Simulation summary

Sc₅C(11-20) surface [R-3m], slab thickness = 6.5 Å by HSE06 → work function 3.01 eV
Pt₂B, film with its surfaces parallel to the (10-11) planes, thickness ≈ 10 Å, Ni substituted for the outermost Pt by r²SCAN → work function 5.45 eV
Au₃Lu, film with its surfaces parallel to the (100) planes, thickness t ≈ 7 Å by HSE06 → work function 4.10 eV
Al₃NiSc₃Si₂, film with its surfaces parallel to the (10-10) planes, ≈11-Å-thick layer with the outermost Sc substituted by Y, indices in the ordered crystal's lattice basis by WC → work function 2.48 eV
CoCu4Al5 [C2/m], (100) surface, 20.0 Å film by GGA-PBEsol → work function 4.21 eV
MoWTa₃(010) surface [C2/m], slab thickness = 6.8 Å by GGA-PBEsol → work function 4.81 eV
TiMo2S5Se, Br substituting for S (site 1 of 5) in a sheet, 1 in 15 by HSE06 (remark: doubtful) → work function 5.81 eV
YLa₄Mg₃(110) surface [P4/mmm], slab thickness = 13.6 Å by HSEsol → work function 3.03 eV
NiSe(110) surface [P4₂/mnm], slab thickness = 9.1 Å by r²SCAN → work function 4.80 eV
ZrScN₂(110) surface [P4/mmm], slab thickness = 11.3 Å by LDA → work function 2.60 eV
PtB, film with its surfaces parallel to the (100) planes, thickness ≈ 8 Å, Ni substituted for the outermost Pt by GGA-PBEsol → work function 5.10 eV
Sn(0001) surface [P6₃/mmc], H-terminated 22.7 Å slab by GGA-PBEsol → work function 4.44 eV
PtIr, film with its surfaces parallel to the (001) planes, thickness ≈ 8 Å, Co substituted for the outermost Ir by HISS (remark: doubtful) → work function 4.68 eV
Au3Al2 [Pnma], (100) surface, 6.0 Å film by r2SCAN+D4 → work function 4.40 eV
Ni₂RuW₂Si₄(11-20) surface [P3m1], slab thickness = 5.9 Å by HSE06 → work function 4.62 eV
In2AlSb3 [Pmmn], (100) surface, 12.5 Å film by r²SCAN → work function 4.27 eV
Al₄Co₂Ir(0001) surface [R-3m], slab thickness = 6.5 Å by HSE12s → work function 4.37 eV
Pd₈Fe₂Cr(100) surface [C2/m], slab thickness = 13.2 Å by r2SCAN+rVV10 (remark: not the ground state) → work function 4.46 eV
BiTi [P4/nmm], 2D form, 1 monolayer by r²SCAN (remark: doubtful) → work function 4.34 eV
Zn₂Sr, film with its surfaces parallel to the (10-11) planes, thickness ≈ 14 Å, Ba substituted for the outermost Sr by HISS → work function 2.21 eV
Cu₂CaSi(11-20) surface [R-3m], slab thickness = 4.1 Å by r²SCAN → work function 3.78 eV
IrVNbTi, film with its surfaces parallel to the (110) planes, thickness ≈ 13 Å, Co substituted for the outermost Ir by r²SCAN → work function 4.32 eV
Al₄Ir₅W(110) surface [P4/mmm], slab thickness = 8.2 Å by HSE06 → work function 5.05 eV
Cu₂Au(001) surface [I4₁/amd], slab thickness = 17.2 Å by r2SCAN+rVV10+SOC → work function 4.94 eV